DFT results

r2SCAN+D4 gives Hg_Zn in B3 ZnO (site fraction 1/16) (remark: doubtful: it includes the strain energy of another functional's geometry) a substitution energy of 3.1 eV.